Calculated properties

MgSb2S4 in Pnma, #62 by GLLB-SC => calculated E_g,dir − E_g (GLLB-SC) 0.00 eV
CuAlTe2 in I-42d by GLLB-SC => calculated E_g,dir − E_g (GLLB-SC) 0.00 eV